Computed values

calcium orthostannate (Imma), O vacancy defect (Vac<sub>O</sub>), Wyckoff position 8h (0, 0.04, 0.25)
functional: DD-RSH-CAM
remark: further charges may be stable
transition level above valence band (+2/+1): 3.79 eV
transition level below conduction band (+2/+1): 1.68 eV
transition level above valence band (+1/0): 4.06 eV
transition level below conduction band (+1/0): 1.42 eV

BaMgTe<sub>2</sub> (Pnma), Ba vacancy defect (Vac<sub>Ba</sub>)
functional: r2SCAN+rVV10 with HSE06 band edges
remark: further charges may be stable
transition level above valence band (+2/0): 0.34 eV
transition level below conduction band (+2/0): 1.60 eV
transition level above valence band (0/-1): 0.54 eV
transition level below conduction band (0/-1): 1.41 eV
transition level above valence band (-1/-2): 0.72 eV
transition level below conduction band (-1/-2): 1.23 eV

brannerite-type CdV2O6 (C2/m), F on O's site, site 4i at 0.33 0 0.87
functional: HSE06
remark: further charges may be stable
transition level above valence band (+1/0): 2.03 eV
transition level below conduction band (+1/0): 1.66 eV

eulytine-type bismuth germanate, Ni incorporated on the Ge sublattice (Ni<sub>Ge</sub>)
functional: r2SCAN with HSE06 band edges
remark: further charges may be stable
transition level above valence band (+1/0): 0.71 eV
transition level below conduction band (+1/0): 4.25 eV
transition level above valence band (0/-1): 1.23 eV
transition level below conduction band (0/-1): 3.73 eV
transition level above valence band (-1/-2): 2.56 eV
transition level below conduction band (-1/-2): 2.40 eV

In<sub>2</sub>Te<sub>2</sub>Se (Cc), In vacancy defect (Vac<sub>In</sub>), 4a site at (0, 0.09, 0)
functional: r2SCAN+rVV10 with HSE06 band edges
transition level above valence band (+1/-1): 0.46 eV
transition level below conduction band (+1/-1): 1.22 eV
transition level above valence band (-1/-3): 1.38 eV
transition level below conduction band (-1/-3): 0.30 eV

NaGaO2 (Pna21), Yb on Na's site
functional: HSE06
remark: further charges may be stable
transition level above valence band (+2/+1): 3.08 eV
transition level below conduction band (+2/+1): 1.58 eV

Tl<sub>3</sub>BSe<sub>3</sub> (P2<sub>1</sub>/m), interstitial Tl (Tl<sub>i</sub>)
functional: r2SCAN+rVV10 with HSE06 band edges
transition level above valence band (+1/0): 0.97 eV
transition level below conduction band (+1/0): 0.26 eV

ferroelectric lithium tantalate, O vacancy defect (Vac<sub>O</sub>)
functional: DD-RSH-CAM
remark: further charges may be stable
transition level above valence band (+2/+1): 5.15 eV
transition level below conduction band (+2/+1): 1.53 eV
transition level above valence band (+1/0): 5.41 eV
transition level below conduction band (+1/0): 1.27 eV